α-quartz SiO₂(0001) with a geminal silanol density of 9.7 nm⁻², etch step (*O)2SiF(OH) + HCl(g) → (*O)2SiClF + H2O(g) (HCl replacing OH), 1.44 nm² surface cell / HSE06-D3(BJ)//r2SCAN+rVV10 with a CCSD(T) cluster correction (remark: r2SCAN+rVV10 missed its lab check on barriers) / reaction barrier measured from the adsorbed initial state: 1.26 eV / ETS (relative to separated reactants): 1.02 eV / ΔE‡_rev (adsorbed products → TS): 0.83 eV / overall barrier height (greatest energy of any state above any preceding one, desorption steps included): 1.26 eV
Si(100)-(2×1), with one OH and one H on each dimer, and every OH on the same side of the row, reaction O-H* + HfCl4 → O-HfCl3* + HCl, 1.18 nm² cell / optB88-vdW//r2SCAN+rVV10 (remark: r2SCAN+rVV10 missed its lab check on barriers) / energy barrier with respect to the adsorbed state: 0.62 eV / apparent activation energy relative to the separated reactants: -0.60 eV